First-principles data

1. C12H8AuN5O3 (C2), (001) in-plane biaxial strain of -0.75%: r²SCAN+D3(BJ) a-axis lattice constant 25.97 Å, b-axis lattice constant 6.949 Å, c 3.592 Å, D_calc 2.396 g/cc, ⟨dNN⟩ 1.187 Å, d_min(C–first shell) 1.080 Å